Computed values

r2SCAN+rVV10 run on Ba2CN2Br2 (C2/m), neutral Ba vacancy, 28-atom cell, from the pure elements finished: defect formation energy = 8.52 eV
WC run on NaLi2AsO4 (Pmn2_1, No. 31), Pt on the Li site (Pt(Li)), 25% Pt finished: theoretical width of the largest electronic gap close to E_F = 1.042 eV, theoretical electronic gap between occupied and empty levels = 0.000 eV
EV93 run on ordered Sc0.4Al0.6N (Imm2, No. 44), C on the N site (C(N)) (next to 4 Al), 1 in 25 finished: net spin magnetisation per cell = 0.994 μ_B, highest spin moment of any atom = 0.286 μ_B
DFT (r2SCAN) run on Mg2Pd8Zn (P4/mmm) finished: enthalpy of formation = -0.39 eV/atom